Computed values

Q: What does LDA give for a Co₂Rh(010) slab (space group Immm) (film thickness 5.4 Å)?
A: The net magnetic moment is 1.5 μB/atom.

Q: What does r2SCAN give for a Co₂FeMn(110) slab (space group P4mm) (film thickness 6.9 Å)?
A: The net magnetic moment is 2.5 μB/atom.

Q: What does LDA+U give for MnAs2O6 (space group P-31m)?
A: The net magnetic moment is 0.6 μB/atom.

Q: What does AM05 give for a face-centered cubic Ni(111) slab (film thickness 8.0 Å)?
A: The net magnetic moment is 0.6 μB/atom.

Task: estimate the r2SCAN result for a (11-20) thin film of MnSb (with a thickness of about 8 Å).
Answer: net magnetic moment 1.8 μB/atom

Q: What does PBE give for NbTiO₄ (space group I-4m2)?
A: The net magnetic moment is 0.1 μB/atom.

Task: estimate the PBE result for Fe₃Bi₃S₈ (space group R-3m).
Answer: net magnetic moment 0.9 μB/atom

Q: What does PBEsol give for a Heusler SnMnNi₂(110) slab (space group Fm-3m) (film thickness 8.4 Å)?
A: The net magnetic moment is 1.1 μB/atom.

Q: What does PBEsol give for the (10-10) surface of NiFe (space group R-3m) (5.0 Å film)?
A: The net magnetic moment is 1.7 μB/atom.

Task: estimate the LDA result for AgCo (space group P4/mmm).
Answer: net magnetic moment 0.8 μB/atom

Q: What does r2SCAN give for Ti2MnOs (space group Fm-3m) (remark: doubtful)?
A: The net magnetic moment is 0.2 μB/atom.

Q: What does r2SCAN give for an Au₃Cr(111) slab (space group Pm-3m) (film thickness 9.3 Å)?
A: The net magnetic moment is 1.2 μB/atom.

Q: What does PBEsol give for TlNiFeS₂ (space group I-4m2) (remark: not the ground state)?
A: The net magnetic moment is 0.4 μB/atom.

Q: What does PBEsol give for NbCr₃Ta₂C₆ (space group Pmmm)?
A: The net magnetic moment is 0.5 μB/atom.

Q: What does PBE give for GaAl₂TiO₆ (space group R3)?
A: The net magnetic moment is 0.1 μB/atom.

Task: estimate the PBEsol result for an AlMn₂Ta(110) slab (space group Fm-3m) (film thickness 4.2 Å).
Answer: net magnetic moment 0.8 μB/atom

Q: What does PBEsol give for AlCo (space group P-6m2)?
A: The net magnetic moment is 0.3 μB/atom.

Q: What does LDA give for Mn3Ga (space group P63/mmc)?
A: The net magnetic moment is 0.5 μB/atom.
Experimentally, Mn3Ga (D0_22, I4/mmm) has a saturation moment per atom of 0.1 μB.

Q: What does rSCAN give for TiBrCl (space group P4/nmm)?
A: The net magnetic moment is 0.7 μB/atom.

Q: What does revPBE give for a (11-20) thin film of WN (approx. thickness 7 Å, Cr instead of the outermost W)?
A: The net magnetic moment is 0.5 μB/atom.

Task: estimate the PBE result for a NiPt₂Co(110) slab (space group Pmmm) (film thickness 4.3 Å).
Answer: net magnetic moment 0.9 μB/atom

Q: What does HSE06 give for CuCdF₄ (space group I4/mcm)?
A: The net magnetic moment is 0.2 μB/atom.

Q: What does PW91 give for antiperovskite InSm₃N?
A: The net magnetic moment is 3.5 μB/atom.

Q: What does PBE give for a dhcp Co(0001) slab (film thickness 4.0 Å)?
A: The net magnetic moment is 1.7 μB/atom.

Q: What does PBE+D3(BJ) give for stranskiite (Zn₂CuAs₂O₈)?
A: The net magnetic moment is 0.1 μB/atom.

Q: What does PBE give for a (101) thin film of Fe₂LaP₂ (thickness t ≈ 7 Å (ordered-cell indices), Bi substitution at the outermost P sites)?
A: The net magnetic moment is 0.7 μB/atom.

Q: What does r²SCAN+rVV10 give for ReWS₂Te₂ (space group Pm)?
A: The net magnetic moment is 0.0 μB/atom.

Q: What does vdW-DF-C09 give for a (0001) thin film of SnMn₃ (with a thickness of about 8 Å)?
A: The net magnetic moment is 1.5 μB/atom.

Task: estimate the LDA result for a (111) film of Al (about 12 Å thick, with Ti for the outermost Al).
Answer: net magnetic moment 0.4 μB/atom

Q: What does PBE+rVV10L give for Ni₂PtCoMo₄ (space group P4/mmm)?
A: The net magnetic moment is 0.2 μB/atom.

Q: What does r2SCAN give for the (111) surface of awaruite (Ni₃Fe) (film thickness 4.0 Å)?
A: The net magnetic moment is 1.4 μB/atom.

Q: What does PBE give for CrNi3 (space group I4/mmm) (remark: not the ground state)?
A: The net magnetic moment is 0.3 μB/atom.